First-principles data

compound  space group  system  method  remark  result
NiKO6I  P312  -  PBEsol  doubtful: two programs disagree under PBEsol  median optical excitation energy 3.409 eV
delafossite AlAgO2  R-3m  -1.5% axial strain in the [11-20] direction  HSE06+BSE  -  median optical excitation energy 5.328 eV
La2LuYO6  P-3m1  -  SCAN  -  median optical excitation energy 8.548 eV
CoNaRb2H6  P-3m1  -  r²SCAN  -  median optical excitation energy 6.837 eV
CdI3  C2  +2.4% biaxial strain in the (100) plane  r2SCAN+rVV10  -  median optical excitation energy 5.324 eV
double perovskite YBa2SbO6  Fm-3m  -  mBJ  -  median optical excitation energy 10.17 eV
Ruddlesden-Popper SnBa2O4  -  -  TASK  -  median optical excitation energy 10.64 eV
Ga2ZnS2TeSe  P1  -0.8% axial strain in the [001] direction  r²SCAN  -  median optical excitation energy 5.547 eV; elastic strain energy 0.431 meV/atom; stress along the uniaxial loading direction (positive for tension) -0.644 GPa
WZnPb2O6  I4/m  -  GAM  -  median optical excitation energy 5.217 eV
Al4Ga2P5As  P3m1  -1.5% (0001) biaxial strain  r²SCAN  -  median optical excitation energy 5.123 eV; elastic strain energy 6.122 meV/atom; direction-averaged in-plane stress σ_ip (positive for tension) -3.162 GPa
AlCu2BS4  Aem2  -  vdW-DF-cx  -  median optical excitation energy 5.273 eV; ΔE relative to the I-4 configuration 42.83 meV/atom
Al4CO4  Cmc21  +4.5% shear, axes [010] and [100]  r²SCAN  -  median optical excitation energy 9.760 eV; elastic strain energy 5.164 meV/atom; τ 2.991 GPa